Simulation summary

Formula  Case  Theory  Remark  Segregation energy from the ninth atomic layer to the top atomic layer (a covered site) (negative if favourable) [eV]
H-passivated GaP(001) with a 2×2 reconstruction  neutral Te atom on P's site, one H adsorbed on each dimer, 1.18 nm² slab cell  rev-vdW-DF2//r2SCAN+rVV10  r2SCAN+rVV10 missed its lab check; includes a rearrangement of the surface  -0.74